When Cs₂ZnP₂Se₆ (P1̄, triclinic) is calculated with r2SCAN+rVV10, the computed electronic band gap is 2.2 eV. When RbK₃(TeO₃)₂ (P3̄, trigonal) is calculated with HSE06, the computed electronic band gap is 4.7 eV. We ran r2SCAN on Ca₂Pd₃In₅ (Cmc2₁, orthorhombic) and found that its computed electronic band gap is 0.0 eV. When Ga₂TaNb₂S₆ (R32, rhombohedral) is calculated with r2SCAN+rVV10, the computed electronic band gap is 0.0 eV. When Cd2(HF2)(PF6)F2 (P-1) is calculated with HSE06, the computed electronic band gap is 6.3 eV. When Rb₆CaO₄ (P6₃mc, hexagonal) is calculated with HSE06, the computed electronic band gap is 2.8 eV. We ran r2SCAN on Ba₂Pd₃P (Pmm2, orthorhombic) and found that its computed electronic band gap is 0.0 eV. We ran r2SCAN on Y₂Al₂GeSi (Amm2, orthorhombic) and found that its computed electronic band gap is 0.0 eV. When Rb₃U₂NpS₆ (C2/m, monoclinic) is calculated with HSE06, the computed electronic band gap is 0.3 eV. When AgGaGe2Se6 (Cc) is calculated with r2SCAN+rVV10, the computed electronic band gap is 1.5 eV. In the lab, AgGaGe2Se6 (phase not stated) shows an optical gap of 2.29 eV (single crystal, 150 K). We ran HSE06 on Cs₃Bi₃SnS₈ (R3̄m, rhombohedral) and found that its computed electronic band gap is 1.7 eV. When LaTiAsO₂ (Cmcm, orthorhombic) is calculated with HSE06, the computed electronic band gap is 0.0 eV. When Pr₈C₈Cl₅ (P2₁/c, monoclinic) is calculated with r2SCAN (remark: 4f levels left out), the computed electronic band gap is 0.0 eV. When Mg(BC₄N₄)₂·2H₂O (I4̄2d, tetragonal) is calculated with HSE06, the computed electronic band gap is 7.3 eV. When Sr₃GaP₃ (Pnma, orthorhombic) is calculated with HSE06, the computed electronic band gap is 1.2 eV. We ran r2SCAN+rVV10 on Cs2ThCl6 (P-3m1) and found that its computed electronic band gap is 5.2 eV. We ran r2SCAN on HfVSn₄ (I4/mcm, tetragonal) and found that its computed electronic band gap is 0.0 eV. We ran HSE06 on EuMo₆S₈ (P1̄, triclinic) and found that its computed electronic band gap is 0.0 eV. When Sr₄GeSb (C2/c, monoclinic) is calculated with HSE06, the computed electronic band gap is 0.0 eV. We ran r2SCAN+rVV10 on Y₄ScSb₅ (I4/m, tetragonal) and found that its computed electronic band gap is 0.0 eV. When Tl₂ZnMnF₆ (Fm3̄m, cubic) is calculated with HSE06, the computed electronic band gap is 4.3 eV. We ran HSE06 on SrBe₂H₆ (C2/m, monoclinic) and found that its computed electronic band gap is 4.2 eV. When Bi₂CuO₄ (I4/mmm, tetragonal) is calculated with HSE06, the computed electronic band gap is 2.0 eV. In the lab, Bi2CuO4 (P4/ncc) shows a band gap of 1.48 eV. When AcPdSb (P6₃/mmc, hexagonal) is calculated with HSE06, the computed electronic band gap is 0.0 eV.